Simulation summary

Task: estimate the LAK on r2SCAN geometries result for an In atom (bonded to 6 O; 3.50 Å from the defect) at an O vacancy holding one H (charge +1; as H on metal; the missing O was bonded to 1 In, 1 Ga and 2 Zn; nearest metals In at 1.9 Å, Zn at 2.0 Å, Zn at 2.1 Å, Ga at 2.2 Å and Ga at 3.6 Å) in amorphous In-Ga-Zn oxide (In:Ga:Zn = 2:1:1) (remark: such values missed their lab check, which had only other elements; a learned potential made the glass).
Answer: ¹¹⁵In quadrupole coupling C_Q (eQV_zz/h) -342 MHz

Q: What does DFT-HSE06 give for Cl interstitial in amorphous In-Ga-Zn-O (In:Ga:Zn = 2:3:1) (EF at the CBM, referenced to ½Cl₂) (remark: a learned potential made the glass; not checked against measurements)?
A: The site-to-site variation (standard deviation) of ΔHf for the defect with charge -1 is 0.47 eV.

Task: estimate the DFT-HSE06 result for Sb on Ga's site in InGaZnO4 (space group P2/m) (with its cations ordered, net spin 1 μB at charge +1 and 0 μB at charge 0) (remark: one charge is never the lowest (negative U); such energies were too low in their lab check).
Answer: Franck-Condon photoionization energy for electron release from charge 0 1.65 eV and photon energy of vertical emission on hole capture at charge 0, if radiative 1.37 eV

Q: What does r2SCAN+rVV10 give for the reaction 1/2 H2(g) → H(surface) on H/Ir(100) with 0.9 H atoms nm⁻² adsorbed on the originally clean surface (cell area 1.18 nm²) (remark: this method missed its lab check)?
A: The average reaction energy from zero to this coverage is -0.78 eV.